Simulation summary

Calculations on CaIn2BaCl6 (R3) with HSE06 hybrid DFT yield a theoretical E_gap of 4.57 eV.

With PET-MAD-S 1.6+D3(BJ) (machine-learned potential), we obtain for ZnAs2F12 (P-1) a bulk modulus B of 24 GPa.

With r2SCAN meta-GGA, we obtain for HfAg (P4/nmm) an elastic stiffness constant C13 of 108.0 GPa, an elastic stiffness constant C33 of 159.9 GPa, an elastic stiffness constant C44 of 79.37 GPa, a Poisson's ratio (Voigt–Reuss–Hill average) of 0.309, an aggregate compressional wave velocity VP of 4.058 km/s and a polycrystalline shear wave velocity of 2.134 km/s.

Calculations on MnNi5Ag6 (Immm) with SevenNet-0 (machine-learned potential) yield an atomic volume of 14.5 Å^3/atom.

Calculations on BaOsGeO6 (P312) (+3.6% shear strain between [1-100] and [11-20]) with MS-B86bl yield an energy difference ΔE with respect to the unstrained lattice of 3.267 meV/atom and a tangential stress of 1.905 GPa.

With rVV10, we obtain for C2N4O4Te3 (C2/c) (+2.4% uniaxial strain along [010]) an atomic volume of 17.6 Å^3/atom.

Calculations on Mn6S4SeTe (Cm) (+0.5% uniaxial strain along [001]) with r2SCAN meta-GGA (remark: not the ground state) yield a largest on-site spin moment of 4.526 μB.

Calculations on Cs2AuBi (Cmcm) with r2SCAN meta-GGA yield a Debye temperature ΘD from the average sound velocity of 76.63 K.

Calculations on Zn6GeO8 (Fm-3m) (at 6 GPa) with N12 yield a near-Fermi-level density of states (DOS, window half-width ≈ 0.4 eV) of 0.193 states/eV per atom.

Calculations on Cs2LiInCl6 (Fm-3m) (on the lattice of Cs2LiFeCl6) with HSE06 hybrid DFT yield a theoretical direct band gap of 4.399 eV.

With DFT-LDA, we obtain for C14H6Br2O2 (P-1) (at 6 GPa) (remark: doubtful) an effective mass of electrons of 1.69 m0.

With HSE06 hybrid DFT, we obtain for PZO (Amm2) (-1.5% uniaxial strain along [001]) a theoretical direct band gap of 3.961 eV, a hole eff. mass (directional harmonic avg.) of 0.560 m0, an energy difference ΔE with respect to the unstrained lattice of 1.523 meV/atom and a uniaxial stress σ (positive in tension) of -2.249 GPa.